| compound | symmetry | case | functional | remark | total magnetic moment change ΔM upon vacancy formation [Bohr magnetons] |
|---|---|---|---|---|---|
| monoclinic Eu<sub>2</sub>HoTaO<sub>6</sub> | P2<sub>1</sub>/c, No. 14 | neutral O monovacancy | r2SCAN | 4f moments left out | 0.00 |
| rhombohedral NiSc<sub>2</sub>TiO<sub>6</sub> | R3, No. 146 | neutral O monovacancy | r2SCAN+U | - | -2 |
| Li2CuVS4 | I-42m | neutral Cu vacancy | r2SCAN | - | 0.29 |
| tetragonal Sr<sub>2</sub>NiO<sub>4</sub> | I4/mmm, No. 139 | neutral O monovacancy | r2SCAN+U | - | 2.01 |
| cubic KAg<sub>3</sub>Ge<sub>4</sub>Si<sub>3</sub>S<sub>12</sub> | P-43n, No. 218 | neutral Ge monovacancy | r2SCAN+rVV10 | - | 2 |
| rhombohedral K<sub>7</sub>Nb<sub>8</sub>O<sub>24</sub> | R3m, No. 160 | neutral O monovacancy | r2SCAN | - | 0.00 |
| orthorhombic CsCu<sub>2</sub>VTe<sub>4</sub> | Ama2, No. 40 | neutral Cu monovacancy | r2SCAN | - | 0.00 |
| cubic NaBiTeS | F-43m, No. 216 | neutral Te monovacancy | r2SCAN+rVV10 | - | 0.00 |
| hexagonal Y<sub>4</sub>GaN<sub>3</sub> | P6<sub>3</sub>/mmc, No. 194 | neutral N monovacancy | r2SCAN | - | 0.00 |
| trigonal Sc<sub>2</sub>WO<sub>6</sub> | P321, No. 150 | neutral O monovacancy | r2SCAN | unsure | 0.00 |
| Ca3GaAs3 | Pnma | neutral Ga vacancy | r2SCAN | unsure | 0.00 |
| Sr7MgBi4I4 | Pc | neutral I vacancy | r2SCAN+rVV10 | - | 1 |
| cubic Mg<sub>7</sub>VO<sub>8</sub> | Fm-3m, No. 225 | neutral Mg monovacancy | r2SCAN | - | 0.02 |
| tetragonal FeIrAl<sub>2</sub> | I4/mmm, No. 139 | neutral Fe monovacancy | r2SCAN | - | 1.86 |
| trigonal BiRu<sub>2</sub>O<sub>6</sub> | P-31m, No. 162 | neutral O monovacancy | r2SCAN | - | 0.00 |
| BaAgP | P63/mmc | neutral Ag vacancy | r2SCAN+rVV10 | - | 0.00 |
| monoclinic MnHf<sub>29</sub>N<sub>40</sub> | C2/m, No. 12 | neutral N monovacancy | r2SCAN | - | 1 |
| rhombohedral Cs<sub>9</sub>Ag<sub>3</sub>As<sub>2</sub>I<sub>6</sub> | R-3m, No. 166 | neutral I monovacancy | r2SCAN+rVV10 | - | 1 |
| orthorhombic Na<sub>3</sub>InV<sub>2</sub>O<sub>8</sub> | Pnnm, No. 58 | neutral O monovacancy | r2SCAN | - | 0.00 |
| monoclinic Ag<sub>7</sub>Hg(AsO<sub>4</sub>)(SO<sub>4</sub>)Te<sub>2</sub> | P2<sub>1</sub>, No. 4 | neutral Ag monovacancy | r2SCAN | - | 0.00 |
| monoclinic SrCe<sub>2</sub>O<sub>4</sub> | Cc, No. 9 | neutral Sr monovacancy | r2SCAN | - | -2 |
| rhombohedral Tl<sub>3</sub>HgRu<sub>4</sub>O<sub>14</sub> | R-3m, No. 166 | neutral O monovacancy | r2SCAN | - | -0.80 |
| orthorhombic Ba2AlSbS2 | Pnma | neutral vacancy on the sulfur sublattice | HSE06 | - | 0.00 |
| monoclinic InSbS<sub>4</sub> | P2/m, No. 10 | neutral S monovacancy | r2SCAN+rVV10 | - | 0.00 |
| triclinic Ba<sub>13</sub>Nb<sub>14</sub>O<sub>42</sub> | P-1, No. 2 | neutral O monovacancy | r2SCAN | - | 0.00 |
| orthorhombic NaHf<sub>4</sub>N<sub>5</sub> | Immm, No. 71 | neutral N monovacancy | r2SCAN | - | 0.00 |
| Cs2BeAlTiO4(AsO4) | Pc | neutral O vacancy | HSE06 | - | 0.00 |
| ErZnIn | P63mc | neutral Zn vacancy | r2SCAN | 4f moments left out | 0.00 |
| monoclinic RbB<sub>4</sub>CN<sub>3</sub> | C2/c, No. 15 | neutral N monovacancy | r2SCAN | - | 1 |
| Pb2Y2O7 | Fd-3m | neutral O vacancy | HSE06 | - | 0.00 |
| Lu14Si14O47 | P1 | neutral Si vacancy | r2SCAN | - | 0.00 |
| Sr2CuPaO6 | P21/c | neutral O vacancy | r2SCAN | - | 1.99 |